Formula  Symmetry  Method  Result
Cd3Rh2Gd3  P-62m  DFT (r2SCAN)  main component Vzz of the EFG tensor at Gd 12.0 ×10²¹ V/m²; gadolinium electric field gradient (EFG) asymmetry parameter 0.08; magnitude of CQ(Gd) 369 MHz; highest NQR transition frequency for Gd 185 MHz; main component Vzz of the EFG tensor at Rh 8.62 ×10²¹ V/m²; rhodium electric field gradient (EFG) asymmetry parameter 0.00
CrCs2Se2S  C2/c  r2SCAN+rVV10  main component Vzz of the EFG tensor at Cs 8.08 ×10²¹ V/m²; cesium electric field gradient (EFG) asymmetry parameter 0.22; magnitude of CQ(Cs) 0.670 MHz; highest NQR transition frequency for Cs 0.143 MHz; main component Vzz of the EFG tensor at Cr -5.80 ×10²¹ V/m²; chromium electric field gradient (EFG) asymmetry parameter 0.10
Ti8C4Bi  C2/m  DFT (r2SCAN)  main component Vzz of the EFG tensor at Bi 46.6 ×10²¹ V/m²; bismuth electric field gradient (EFG) asymmetry parameter 0.13; magnitude of CQ(Bi) 475 MHz; highest NQR transition frequency for Bi 79.1 MHz
Pt4MgCa2Si3  P-4m2  DFT (r2SCAN)  main component Vzz of the EFG tensor at Ca 1.44 ×10²¹ V/m²; calcium electric field gradient (EFG) asymmetry parameter 0.12; magnitude of CQ(Ca) 1.42 MHz; highest NQR transition frequency for Ca 0.303 MHz; main component Vzz of the EFG tensor at Mg 0.63 ×10²¹ V/m²; magnesium electric field gradient (EFG) asymmetry parameter 0.00
ordered Ba0.5Ca0.5Sn3  P-6m2  DFT (r2SCAN)  main component Vzz of the EFG tensor at Ba 3.27 ×10²¹ V/m²; barium electric field gradient (EFG) asymmetry parameter 0.00; magnitude of CQ(Ba) 18.7 MHz; highest NQR transition frequency for Ba 9.33 MHz; main component Vzz of the EFG tensor at Ca 0.57 ×10²¹ V/m²; calcium electric field gradient (EFG) asymmetry parameter 0.00
ZnIrCa2  Amm2  DFT (r2SCAN)  main component Vzz of the EFG tensor at Zn -7.96 ×10²¹ V/m²; zinc electric field gradient (EFG) asymmetry parameter 0.49; magnitude of CQ(Zn) 23.5 MHz; highest NQR transition frequency for Zn 6.75 MHz
SrTa2O6 (strontium metatantalate)  C2/m  DFT (r2SCAN)  main component Vzz of the EFG tensor at Sr 5.27 ×10²¹ V/m²; strontium electric field gradient (EFG) asymmetry parameter 0.33; magnitude of CQ(Sr) 38.9 MHz; highest NQR transition frequency for Sr 6.42 MHz; main component Vzz of the EFG tensor at Ta -14.8 ×10²¹ V/m²; tantalum electric field gradient (EFG) asymmetry parameter 0.39
Cs2CdI2Cl2  I4/mmm  r2SCAN+rVV10  main component Vzz of the EFG tensor at I 28.7 ×10²¹ V/m²; iodine electric field gradient (EFG) asymmetry parameter 0.00; magnitude of CQ(I) 478 MHz; highest NQR transition frequency for I 143 MHz; main component Vzz of the EFG tensor at Cl 10.9 ×10²¹ V/m²; chlorine electric field gradient (EFG) asymmetry parameter 0.17
NiFrPS4  I4/mcm  r2SCAN+rVV10  main component Vzz of the EFG tensor at Fr 17.2 ×10²¹ V/m²; francium electric field gradient (EFG) asymmetry parameter 0.00; main component Vzz of the EFG tensor at Ni -19.4 ×10²¹ V/m²; nickel electric field gradient (EFG) asymmetry parameter 0.04; magnitude of CQ(Ni) 75.8 MHz; highest NQR transition frequency for Ni 37.9 MHz
Ni9TaHf2  P4/mmm  DFT (r2SCAN)  main component Vzz of the EFG tensor at Hf -3.03 ×10²¹ V/m²; hafnium electric field gradient (EFG) asymmetry parameter 0.00; magnitude of CQ(Hf) 247 MHz; highest NQR transition frequency for Hf 52.8 MHz; main component Vzz of the EFG tensor at Ta 7.02 ×10²¹ V/m²; tantalum electric field gradient (EFG) asymmetry parameter 0.00
C16H26NiO2S4  P-1  r2SCAN+rVV10  main component Vzz of the EFG tensor at Ni -16.9 ×10²¹ V/m²; nickel electric field gradient (EFG) asymmetry parameter 0.17; magnitude of CQ(Ni) 66.4 MHz; highest NQR transition frequency for Ni 33.3 MHz; main component Vzz of the EFG tensor at O 14.5 ×10²¹ V/m²; oxygen electric field gradient (EFG) asymmetry parameter 0.28
In6Au4Ba  P-6m2  DFT (r2SCAN)  main component Vzz of the EFG tensor at Ba -4.43 ×10²¹ V/m²; barium electric field gradient (EFG) asymmetry parameter 0.00; magnitude of CQ(Ba) 25.3 MHz; highest NQR transition frequency for Ba 12.6 MHz